formula, symmetry, case, theory, volume [Å3/atom]
Cd2STe, "Pmn21, orthorhombic", 1.5 GPa, DFT-PBEsol, 28